[DFT-PBEsol] ReRu4Ir3 [P3m1], -2% biaxial strain in the (11-20) plane: out-of-plane strain ε_⊥ for the (11-20) orientation = 1.499 %
[GFN1-xTB (tight binding)] rutile TiO2 [P42/mnm]: ΔE relative to C2/m = 8.28 meV atom⁻¹
[GFN1-xTB (tight binding)] GeSi2 [#156]: calculated minimum vertical band gap = 1.094 eV
[RPBE] rubidium hexabromoantimonate(IV) (Rb2SbBr6) [#225], (001) plane strained biaxially by -3%, remaining dimensions unchanged: DOS near E_F (about ±0.2 eV) = 0.294 states/eV per atom